DFT results

| Compound | Symmetry | Case | Functional | Remark | Calculated band gap [eV] | observed |
|---|---|---|---|---|---|---|
| SrSmAlO4 | I4mm | - | HSE06 | 4f levels left out | 4.97 | - |
| La3ReN5 | No. 140 | - | r2SCAN | - | 0.00 | - |
| Tl2PdSe2 | No. 55 | - | r²SCAN+rVV10 | - | 0.00 | - |
| CaPbLu2O5 | No. 63 | - | PBEsol | - | 2.77 | - |
| NaBeAs | No. 129 | - | HSE06 | - | 1.96 | - |
| SrLuAgTe3 | No. 63 | - | HSE06 | - | 1.50 | - |
| CsRbH2 | R-3m | - | HSE06 | - | 3.42 | - |
| KNaCrCl4 | No. 4 | - | r²SCAN+rVV10 | - | 1.48 | - |
| AgLaSe2 | No. 14 | - | HSE06 | - | 1.81 | - |
| SrMgP2Se6 | No. 4 | - | r²SCAN+rVV10 | - | 2.52 | - |
| Ba2CdO2S | No. 160 | - | r²SCAN+rVV10 | - | 2.65 | - |
| Ag2CdI4 | I-42m | - | HSEsol | - | 2.82 | - |
| KV4O8 | No. 12 | - | r²SCAN+U | - | 0.38 | - |
| Cs2LiAuCl6 | I4/mmm | - | DD-r²SCANH with spin-orbit coupling | - | 3.32 | - |
| K2PbO2 | Cm | - | HSE06+D3 | - | 2.84 | - |
| Mn2Be3Si | R-3m | - | r2SCAN | - | 0.00 | - |
| germanium disulphide (GeS2) | No. 122 | - | r²SCANh | - | 3.67 | GeS2 (phase not stated): band gap = 3.4 eV |
| Sb2SiO5 | No. 36 | - | r²SCAN+D4 | - | 3.58 | - |
| Ca2BrCl3 | No. 224 | - | r²SCAN+rVV10 | - | 4.95 | - |
| Cs2BeMn2Te4 | No. 134 | - | HSE06 | - | 2.81 | - |
| sulvanite copper niobium sulfide | - | - | HSEsol | - | 2.65 | - |
| dittmarite-type KMgPO4·H2O | - | - | r2SCAN | - | 5.84 | - |
| ZnSc2S4 | No. 227 | - | HSE06 with spin-orbit coupling | - | 1.47 | band gap = 2.1 eV (spinel) |
| RuSeS | Pca21 | - | r2SCAN | - | 0.60 | - |
| rubidium magnesium hydride (RbMgH3) | No. 194 | - | HSE06 | - | 3.95 | - |
| double perovskite LiBa2ReO6 | - | spin polarisation off | r2SCAN | - | 2.31 | - |
| Cs3LiCd2Sn2 | No. 12 | - | HSE06 | - | 0.54 | - |
| Cd3Sb2 | No. 11 | - | HSE06 | - | 0.28 | - |
| BaRhAsF | P4/nmm | - | PBE | - | 0.00 | - |
| YBeScO4 | No. 62 | - | HSE06 | - | 5.76 | - |
| Mg2ZnP2 | No. 156 | - | LAK | - | 1.62 | - |
| TlInSnS4 | No. 10 | - | r²SCAN+rVV10 | - | 1.32 | TlInSnS4 (hexagonal): band gap = 1.8 eV |